formula, theory, remark, Seebeck coefficient (300 K) [uV/K]
"amorphous Ni-Zr-Ti-P (25 at.% Zr, 24 at.% Ti and 17 at.% P, balance Ni)", r²SCAN, a learned potential made the glass; not converged, 1.2
"amorphous Ta-Ni-Si (12 at.% Ni and 12 at.% Si, balance Ta)", r²SCAN, a learned potential made the glass; not converged, -0.6
amorphous Zr79B13Si8, r²SCAN, a learned potential made the glass; not converged, 1.3
"amorphous Zr-Ta-Cu (19 at.% Ta and 10 at.% Cu, balance Zr)", r²SCAN, a learned potential made the glass; some cells are partly ordered; not converged, 2.8
"amorphous Ni-Zr-Cu (34 at.% Zr and 7 at.% Cu, balance Ni)", r²SCAN, a learned potential made the glass; not converged, -0.8
"amorphous Cu-La-Ti (23 at.% La and 13 at.% Ti, balance Cu)", r²SCAN, a learned potential made the glass; not converged, 1.3
"amorphous Cu-Si (39 at.% Si, balance Cu)", r²SCAN, a learned potential made the glass; some cells are partly ordered; not converged, 7.6
"amorphous Ni-Y-Si (36 at.% Y and 8 at.% Si, balance Ni)", r²SCAN, a learned potential made the glass; not converged, 0.3
"amorphous W-N (33 at.% N, balance W)", r²SCAN, a learned potential made the glass; not converged, -6.4
"amorphous Zr-W-Si (21 at.% W and 12 at.% Si, balance Zr)", r²SCAN, a learned potential made the glass; not converged, 2.6
amorphous Zr51Si29N20, r²SCAN, a learned potential made the glass; not converged, -3.2
"amorphous Mo-N-Ti (33 at.% N and 20 at.% Ti, balance Mo)", r²SCAN, a learned potential made the glass; not converged, -1.4
"amorphous W-Nb (36 at.% Nb, balance W)", r²SCAN, a learned potential made the glass; some cells are partly ordered; not converged, -0.7
amorphous Ni5MoB4, r²SCAN, a learned potential made the glass; not converged, -1.9
amorphous Al88Y6.4Ni5.6, r²SCAN, a learned potential made the glass; not converged, -5.0
amorphous Ni62Zr25Si13, r²SCAN, a learned potential made the glass; not converged, 1.0